{"compound": "SrLaFeSnO6", "space_group": "Pc", "method": "PET-OMat-S (machine-learned potential)", "remark": "not the ground state", "atomic volume [Å3/atom]": 13.2}
{"compound": "PtNi3Ca8", "space_group": "Pm", "system": "uniaxially strained by -1.6% along [001]", "method": "PBEsol", "atomic volume [Å3/atom]": 27.8}